{"formula": "YLuScAlO6", "sg": "R3", "case": "on the lattice of LuInScAlO6", "xc": "DFT-PBEsol", "hole mass (harmonic mean over directions) [m_e]": 1.902}
{"formula": "rhombohedral Cu2MgSi2O6", "sg": "R-3, No. 148", "xc": "DFT-PBE", "remark": "doubtful", "hole mass (harmonic mean over directions) [m_e]": 4.004}
{"formula": "monoclinic ordered GeS0.25Se0.5Te0.25", "sg": "Pm, No. 6", "case": "uniaxial [010] strain of -1.5%", "xc": "DFT (LDA)", "hole mass (harmonic mean over directions) [m_e]": 0.302}
{"formula": "monoclinic SnWO5", "sg": "Pm, No. 6", "case": "uniaxial [001] strain of +3.6%", "xc": "DFT-r2SCAN", "hole mass (harmonic mean over directions) [m_e]": 2.232}
{"formula": "tetragonal Zr2N2O", "sg": "I4/mmm, No. 139", "xc": "DFT-r2SCAN", "remark": "doubtful", "hole mass (harmonic mean over directions) [m_e]": 0.745}
{"formula": "cubic SrTiO3", "case": "uniaxial [111] strain of +3%", "xc": "DFT-PBEsol", "hole mass (harmonic mean over directions) [m_e]": 1.164, "energy relative to the unstrained cell [meV/atom]": 8.857, "uniaxial stress, positive in tension [GPa]": 8.030}
{"formula": "Si2CN4", "sg": "Aea2", "case": "+2% biaxial strain in the (001) plane", "xc": "GFN1-xTB (tight binding)", "remark": "doubtful", "hole mass (harmonic mean over directions) [m_e]": 2.470}
{"formula": "monoclinic ordered Sn0.5Ge0.5Se0.25Te0.75", "sg": "Cm, No. 8", "case": "uniaxial [001] strain of -0.8%", "xc": "AM05", "remark": "doubtful", "hole mass (harmonic mean over directions) [m_e]": 0.127}
{"formula": "monoclinic CO2", "sg": "C2/c, No. 15", "xc": "DFT-PBE", "remark": "doubtful", "hole mass (harmonic mean over directions) [m_e]": 1.939}
{"formula": "monoclinic ordered Sn0.5Ge0.5Bi2Se4", "sg": "C2/m, No. 12", "xc": "rVV10", "remark": "doubtful: the gap is so narrow that the bands may be inverted", "hole mass (harmonic mean over directions) [m_e]": 0.159}
{"formula": "hexagonal AlB5N6", "sg": "P-62m, No. 189", "case": "at a pressure of 1 GPa", "xc": "GFN1-xTB (tight binding)", "hole mass (harmonic mean over directions) [m_e]": 1.385}
{"formula": "Ge3CO8", "sg": "C2", "xc": "DFT-r2SCAN", "remark": "doubtful", "hole mass (harmonic mean over directions) [m_e]": 3.034}
{"formula": "orthorhombic YScGaN3", "sg": "Cmmm, No. 65", "xc": "DFT-PBEsol", "hole mass (harmonic mean over directions) [m_e]": 0.355}
{"formula": "GeTe", "case": "free-standing 2D crystal", "xc": "DFT-PBEsol", "hole mass (harmonic mean over directions) [m_e]": 0.070, "mean in-plane Young's modulus of the sheet [N/m]": 51.44}
{"formula": "trigonal SnHfS4", "sg": "P-3m1, No. 164", "xc": "rev-vdW-DF2", "hole mass (harmonic mean over directions) [m_e]": 0.751}
{"formula": "CsPbBrCl2 perovskite", "sg": "P4/mmm, No. 123", "case": "-3% equibiaxial strain in (100)", "xc": "DFT (LDA)", "hole mass (harmonic mean over directions) [m_e]": 0.096, "energy relative to the unstrained cell [meV/atom]": 17.18, "mean in-plane stress, positive in tension [GPa]": -2.744}
{"formula": "Rb3NbO8", "sg": "I-42m", "case": "on the lattice of K3NbO8", "xc": "DFT-PBEsol", "remark": "doubtful", "hole mass (harmonic mean over directions) [m_e]": 3.175}
{"formula": "GeSiO4", "sg": "F-43m", "xc": "DFT-PBEsol", "remark": "doubtful", "hole mass (harmonic mean over directions) [m_e]": 1.692}
{"formula": "rhombohedral Na3SI", "sg": "R3, No. 146", "case": "same cell size and shape as Ag3SI", "xc": "DFT-PBE", "hole mass (harmonic mean over directions) [m_e]": 0.804, "shear modulus (Hill average) [GPa]": 11.35, "Young's modulus (Hill average) [GPa]": 31.49, "elastic constant C11 [GPa]": 63.41, "elastic constant C12 [GPa]": 37.19}
{"formula": "trigonal ordered GaTe0.125Se0.875", "sg": "P3m1, No. 156", "case": "(0001) plane strained biaxially by -2.4%, remaining dimensions unchanged", "xc": "PBEsol+D3", "hole mass (harmonic mean over directions) [m_e]": 0.257}
{"formula": "SnSSe", "case": "free-standing 2D crystal, biaxially strained in plane by +0.8%", "xc": "DFT-PBEsol", "hole mass (harmonic mean over directions) [m_e]": 0.359, "energy relative to the unstrained cell [meV/atom]": 1.101, "mean in-plane stress, positive in tension [N/m]": 0.668}
{"formula": "orthorhombic ordered AlP0.25As0.75", "sg": "Pmm2, No. 25", "case": "+1% equibiaxial strain in (001)", "xc": "PBEsol+D3(BJ)", "hole mass (harmonic mean over directions) [m_e]": 0.273, "energy relative to the unstrained cell [meV/atom]": 1.482, "mean in-plane stress, positive in tension [GPa]": 1.098}
{"formula": "RbYCdN2", "sg": "Ima2", "xc": "revTPSS", "hole mass (harmonic mean over directions) [m_e]": 1.743}
{"formula": "GeSi2O6", "sg": "C222", "case": "+0.5% uniaxial strain along [100]", "xc": "DFT-r2SCAN", "remark": "doubtful", "hole mass (harmonic mean over directions) [m_e]": 2.780}